Ti(Zr) in monoclinic ZrO2 (space group No. 14) (charge -1, spin 1/2, about C1 symmetry, nucleus: Zr with 7 O at 2.06 to 2.29 Å, 3.43 Å from the atom with the most spin) was studied in PBEsol on HSE06 geometries (remark: hardly checked against measurements for such a metal; the isotropic part lacks core polarization), where its axial ⁹¹Zr hyperfine coupling b (A∥ = a + 2b) equals -0.37 MHz.
The F(O)–F(O) pair in ordered Hf0.5Zr0.5O2 (space group No. 7) (polar orthorhombic phase, Hf and Zr in alternate (001) planes, charge +1, spin 1/2, on the O site with 1 Hf and 2 Zr at a mean 2.11 Å and the O site with 2 Hf and 1 Zr at a mean 2.11 Å, about C1 symmetry, nucleus: Zr with 7 O at 2.06 to 2.26 Å, 3.42 Å from the atom with the most spin) was studied in PBEsol on HSE06 geometries (remark: hardly checked against measurements for such a metal; this charge is never the stable one; the orbital term is left out, and may be large; the isotropic part lacks core polarization), where its axial ⁹¹Zr hyperfine coupling b (A∥ = a + 2b) equals 1.71 MHz.